Simulation summary

At the ωB97M-V//ωB97X-D3(BJ) level, gaseous SCl3 (name: sulfur trichloride) (remark: not checked against measurements) shows an IE_v of 9.44 eV, an EA_vert of 2.78 eV and a VDE of the anion of 4.47 eV. At the r2SCAN+rVV10 level, ruthenium ad-atom on a free-standing single sheet of hexagonal BN shows a q at E_F = E_VBM + E_g/2 of 0.00 e. According to harmonic transition-state theory on r2SCAN+rVV10//rev-vdW-DF2, the reaction Ti(N(CH3)2)2Cl2* + Al* → Ti(N(CH3)2)2Cl* + AlCl* on Al-terminated Al3Ti(110) (remark: the same calculation in rev-vdW-DF2 missed its lab check on barriers; a lower path, on which other bonds change too, may exist) has a log10 of the forward rate constant in site⁻¹ s⁻¹ at 200 °C and unit coverages of 2.8, a log10 of the forward rate constant in site⁻¹ s⁻¹ at 300 °C and unit coverages of 4.6, a log10 of the forward rate constant in site⁻¹ s⁻¹ at 400 °C and unit coverages of 5.9 and a lg(k_rev/s⁻¹) at 300 °C, site-normalised, unit coverages of 0.8. According to rev-vdW-DF2, SiHSiH/Ru(10-11) (remark: an adsorbate has partly split) has a shortest Si-Ru distance (adsorbate Si, surface Ru) of 2.42 Å, an intramolecular Si–H bond length of the adsorbed species of 1.50 Å and a Si–Si bond length in the adsorbate of 2.86 Å.